Computed values

hydrogen interstitial (H_i) in the vicinity of the Si(001)–SiO2 interface (structural model 2), distance to interface 1 = 3.9 Å, in a-SiO2, CN(H) = 1 at q = +1, CN(H) = 1 at q = -1 / TASK (remark: one site in one model; one charge is only metastable; its rebonding leaves an atom further out short of a bond; the defect moves or rebonds away from this site; the same calculation in HSE06 missed its lab check) / thermodynamic transition level ε(+1/0) relative to the Si valence band maximum: -0.03 eV
OH-terminated α-cristobalite SiO2(101) with 4.9 OH nm⁻² as single silanols, reaction Ta-O-H* + LaCp3 → Ta-O-La(C5H5)2* + CpH (next cycle's ligand exchange; following O-H* + TaCl5 → O-TaCl4* + HCl and then O-TaCl4* + H2O → O-TaCl3(OH)* + HCl and then O-TaCl3(OH)* + H2O → O-TaCl2(OH)2* + HCl and then O-TaCl2(OH)2* + H2O → O-TaCl(OH)3* + HCl and then O-TaCl(OH)3* + H2O → O-Ta(OH)4* + HCl; the grafted Ta is bonded to one O and one OH of the surface), slab area 1.63 nm² per cell / r2SCAN+rVV10 / E_HOMO (slab, vs. vacuum, before reaction): -7.53 eV / E_LUMO − E_vac of the slab before reaction: -1.79 eV / energy of the slab's highest occupied state with respect to vacuum after reaction and desorption of any gaseous byproduct: -5.71 eV / slab LUMO energy relative to vacuum after the reaction step (any gaseous product removed): -1.67 eV